HISS gives oxygen vacancy in low-density amorphous InGaZnO4 (4.75 g/cm³) (168-atom sample no. 8, Fermi level at the conduction band minimum, against ½O2) (remark: a learned potential made the glass; not checked against measurements; the highest saddle's energy is only estimated; corrected for the glass's own relaxation; a lower path may be missing) a ΔE_f(min) + ΔE_m(long-range) for charge state +2 of 5.32 eV.